Computed values

tetragonal Ti₄CrRh₃ (space group P4/mmm, No. 123) | r²SCAN | mean spins by Hirshfeld partitioning (Cr) 1.19 μB
hexagonal CrIr₃ (space group P6₃/mmc, No. 194) | r²SCAN | mean spins by Hirshfeld partitioning (Cr) 1.88 μB
LaZr2Co2 (space group I4/mmm) | r²SCAN (remark: The state that began with all its spins parallel has lost its moments, and lies 2.3 meV per spin above this order in r2SCAN, which is far less than parallel spins do in the model. So its spins don't follow the model, and none of these values can be relied on) | mean spins by Hirshfeld partitioning (Co) 0.56 μB
cubic Nb₆CrGa (space group Pm3̄, No. 200) | r²SCAN | mean spins by Hirshfeld partitioning (Cr) 2.43 μB